{"compound": "amorphous Si3N4 with 4.3 NH2 and 4.3 NH per nm²", "system": "reaction N-H* + SiMe2Cl2 → N-SiMe2Cl* + HCl (SiMe2Cl2 = dichlorodimethylsilane), 1.16 nm² cell, gas at 10 Pa", "method": "transition-state theory on rev-vdW-DF2//r²SCAN+rVV10", "remark": "this method missed its lab check on sticking probabilities; its edge-sharing tetrahedra may be unusually reactive; one patch of a glass that a learned potential made; other bonds change too; the adsorbed by-product has given its proton to another atom; the slab has a lower form", "base-10 logarithm of the per-site net rate in s⁻¹ at 150 °C, assuming no competing reactions": -2.7, "base-10 logarithm of the per-site net rate in s⁻¹ at 250 °C, assuming no competing reactions": -2.3, "base-10 logarithm of the per-site net rate in s⁻¹ at 350 °C, assuming no competing reactions": -2.1, "base-10 logarithm of the per-site net rate in s⁻¹ at 450 °C, assuming no competing reactions": -1.9}
{"compound": "amorphous Al2O3 surface bearing 7.2 OH groups per nm²", "system": "reaction [C2H5S]* + MoO2Cl2 → Cl* + [C2H5S]MoO2Cl at a full inhibitor layer of ethanethiol (bound by EtSH + OH* → C2H5S* + H2O; 4.5 per nm²), 10 Pa gas pressure, 1.11 nm² cell", "method": "transition-state theory on HSE06-D3(BJ)//r²SCAN+rVV10", "remark": "not checked against measurements; one patch of a glass that a learned potential made; the slab has a lower form; with estimated vibrations", "base-10 logarithm of the per-site net rate in s⁻¹ at 250 °C, assuming no competing reactions": 3.1, "base-10 logarithm of the per-site net rate in s⁻¹ at 400 °C, assuming no competing reactions": 2.0, "base-10 logarithm of the per-site net rate in s⁻¹ at 550 °C, assuming no competing reactions": 1.4}